{"formula": "WS2", "sg": "P63/mmc, no. 194", "case": "neutral point defect Va_W, W-rich environment, 24 atoms per supercell", "xc": "LDA", "remark": "doubtful: it includes the strain energy of another functional's geometry", "defect formation enthalpy ΔHf [eV]": 6.66}
{"formula": "ordered W0.5Mo0.5Al5", "sg": "P312, no. 149", "case": "neutral point defect Va_Al (site 2 of 5), supercell size: 36 atoms, reference: pure elements", "xc": "PET-MAD-S 1.6 (machine-learned potential)", "defect formation enthalpy ΔHf [eV]": 1.66}
{"formula": "1T-HfS2", "case": "neutral point defect Va_S, Hf-rich environment, 27 atoms per supercell", "xc": "LDA", "remark": "doubtful: it includes the strain energy of another functional's geometry", "defect formation enthalpy ΔHf [eV]": 1.17}
{"formula": "Bi2Sb4Te9", "sg": "P1, no. 1", "case": "neutral point defect Va_Te (site 1 of 9), supercell size: 30 atoms, reference: pure elements", "xc": "r²SCAN+D3(BJ)", "defect formation enthalpy ΔHf [eV]": 1.57}